Q: What does detailed balance with unit sticking on rev-vdW-DF2 give for Ni(CO)4 adsorbed on the Al-terminated Ni2Al3(10-11) surface (remark: this method missed its lab check on binding energies)?
A: The log10 of the rate constant for desorption in s⁻¹ at 200 °C is -3.6, the log10 of the rate constant for desorption in s⁻¹ at 300 °C is 0.4 and the log10 of the rate constant for desorption in s⁻¹ at 400 °C is 3.2.

Task: estimate the detailed balance with unit sticking on r2SCAN+rVV10//rev-vdW-DF2 result for AlI3 on Al-terminated D0₂₃-ZrAl3(110) (remark: the same calculation in rev-vdW-DF2 missed its lab check on binding energies; some starts fell apart, so it may be short-lived).
Answer: log10 of the rate constant for desorption in s⁻¹ at 200 °C -9.8, log10 of the rate constant for desorption in s⁻¹ at 300 °C -5.2 and log10 of the rate constant for desorption in s⁻¹ at 400 °C -2.0

Task: estimate the detailed balance with unit sticking on RPBE//rev-vdW-DF2 result for PtF2 adsorbed on Pt(111) (remark: the same calculation in rev-vdW-DF2 missed its lab check on binding energies).
Answer: log10 of the rate constant for desorption in s⁻¹ at 200 °C -0.2, log10 of the rate constant for desorption in s⁻¹ at 300 °C 2.7 and log10 of the rate constant for desorption in s⁻¹ at 400 °C 4.7

Task: estimate the detailed balance with unit sticking on optB88-vdW//rev-vdW-DF2 result for CpH adsorbed on Al/Cu-terminated η2-CuAl(001) (axes b < c < a) (remark: the same calculation in rev-vdW-DF2 missed its lab check on binding energies).
Answer: log10 of the rate constant for desorption in s⁻¹ at 200 °C 0.2, log10 of the rate constant for desorption in s⁻¹ at 300 °C 3.3 and log10 of the rate constant for desorption in s⁻¹ at 400 °C 5.4

Task: estimate the detailed balance with unit sticking on r2SCAN+rVV10//rev-vdW-DF2 result for cyclo[CH2CH2CH2CH2CH2] adsorbed on Si-terminated HfSi(210) (axes b < c < a) (remark: the same calculation in rev-vdW-DF2 missed its lab check on binding energies).
Answer: log10 of the rate constant for desorption in s⁻¹ at 200 °C 9.9, log10 of the rate constant for desorption in s⁻¹ at 300 °C 11.0 and log10 of the rate constant for desorption in s⁻¹ at 400 °C 11.7

Q: What does detailed balance with unit sticking on r2SCAN+rVV10//rev-vdW-DF2 give for cyclo-CH2CH2CH2CHCH adsorbed on the Hf/N-terminated HfN(100) surface (remark: the same calculation in rev-vdW-DF2 missed its lab check on binding energies)?
A: The log10 of the rate constant for desorption in s⁻¹ at 200 °C is 0.4, the log10 of the rate constant for desorption in s⁻¹ at 300 °C is 3.4 and the log10 of the rate constant for desorption in s⁻¹ at 400 °C is 5.5.

Task: estimate the detailed balance with unit sticking on r2SCAN+rVV10//rev-vdW-DF2 result for adsorbed CH2CO on Al/Ru-terminated RuAl(110) (remark: the same calculation in rev-vdW-DF2 missed its lab check on binding energies; some starts fell apart, so it may be short-lived; the slab's lower magnetic state isn't used).
Answer: log10 of the rate constant for desorption in s⁻¹ at 200 °C -6.6, log10 of the rate constant for desorption in s⁻¹ at 300 °C -2.4 and log10 of the rate constant for desorption in s⁻¹ at 400 °C 0.5

Q: What does detailed balance with unit sticking on r2SCAN+rVV10//rev-vdW-DF2 give for adsorbed IrF4 on Ir(100) (remark: the same calculation in rev-vdW-DF2 missed its lab check on binding energies)?
A: The log10 of the rate constant for desorption in s⁻¹ at 200 °C is -17.9, the log10 of the rate constant for desorption in s⁻¹ at 300 °C is -11.8 and the log10 of the rate constant for desorption in s⁻¹ at 400 °C is -7.5.

Task: estimate the detailed balance with unit sticking on r2SCAN+rVV10//rev-vdW-DF2 result for SiH3N(CH3)2 adsorbed on Si/Ti-terminated Ti5Si3(0001) (remark: the same calculation in rev-vdW-DF2 missed its lab check on binding energies; run without spin, with rev-vdW-DF2's change with spin added; the program warned about an electronic state).
Answer: log10 of the rate constant for desorption in s⁻¹ at 200 °C -14.9, log10 of the rate constant for desorption in s⁻¹ at 300 °C -8.9 and log10 of the rate constant for desorption in s⁻¹ at 400 °C -4.8

Task: estimate the detailed balance with unit sticking on rev-vdW-DF2 result for Al(CH3CH(CH2)CH3)2(hfac) adsorbed on Al/Cu-terminated θ-CuAl2(101) (hfac: hexafluoroacetylacetonate) (remark: this method missed its lab check on binding energies; the surface itself rearranges).
Answer: log10 of the rate constant for desorption in s⁻¹ at 200 °C 0.4, log10 of the rate constant for desorption in s⁻¹ at 300 °C 3.8 and log10 of the rate constant for desorption in s⁻¹ at 400 °C 6.2

Task: estimate the detailed balance with unit sticking on rev-vdW-DF2 result for HMe-amd/CoSi2(110) (Co/Si-terminated) (HMe-amd: N,N'-dimethylacetamidine) (remark: this method missed its lab check on binding energies).
Answer: log10 of the rate constant for desorption in s⁻¹ at 200 °C 0.3, log10 of the rate constant for desorption in s⁻¹ at 300 °C 3.7 and log10 of the rate constant for desorption in s⁻¹ at 400 °C 6.0

Q: What does detailed balance with unit sticking on r2SCAN+rVV10//rev-vdW-DF2 give for the SiCl3I–MoSi2(110) adsorption system (tetragonal substrate, molybdenum/silicon surface termination) (remark: the same calculation in rev-vdW-DF2 missed its lab check on binding energies)?
A: The log10 of the rate constant for desorption in s⁻¹ at 200 °C is -5.3, the log10 of the rate constant for desorption in s⁻¹ at 300 °C is -1.6 and the log10 of the rate constant for desorption in s⁻¹ at 400 °C is 1.1.

Q: What does detailed balance with unit sticking on optB88-vdW//rev-vdW-DF2 give for Al(EtCp)Cl2 adsorbed on Al-terminated NiAl(100) (remark: the same calculation in rev-vdW-DF2 missed its lab check on binding energies; an adsorbate's ring lies on the surface, and has nearly left its metal)?
A: The log10 of the rate constant for desorption in s⁻¹ at 200 °C is -17.7, the log10 of the rate constant for desorption in s⁻¹ at 300 °C is -11.4 and the log10 of the rate constant for desorption in s⁻¹ at 400 °C is -7.0.

Q: What does detailed balance with unit sticking on RPBE//rev-vdW-DF2 give for adsorbed Rh(CH2CHCH2)3 on Rh(100) (remark: the same calculation in rev-vdW-DF2 missed its lab check on binding energies; a bond is so stretched that an adsorbate may be little more than its pieces)?
A: The log10 of the rate constant for desorption in s⁻¹ at 200 °C is 1.2, the log10 of the rate constant for desorption in s⁻¹ at 300 °C is 4.1 and the log10 of the rate constant for desorption in s⁻¹ at 400 °C is 6.2.

Task: estimate the detailed balance with unit sticking on r2SCAN+rVV10//rev-vdW-DF2 result for CH3Br adsorbed on the Si-terminated Mo5Si3(110) surface (remark: the same calculation in rev-vdW-DF2 missed its lab check on binding energies).
Answer: log10 of the rate constant for desorption in s⁻¹ at 200 °C 8.6, log10 of the rate constant for desorption in s⁻¹ at 300 °C 9.7 and log10 of the rate constant for desorption in s⁻¹ at 400 °C 10.4

Task: estimate the detailed balance with unit sticking on r2SCAN+rVV10//rev-vdW-DF2 result for surface-bound AlH2(acac) on Co(0001) (acac: acetylacetonate) (remark: the same calculation in rev-vdW-DF2 missed its lab check on binding energies; some starts fell apart, so it may be short-lived).
Answer: log10 of the rate constant for desorption in s⁻¹ at 200 °C -2.1, log10 of the rate constant for desorption in s⁻¹ at 300 °C 1.6 and log10 of the rate constant for desorption in s⁻¹ at 400 °C 4.2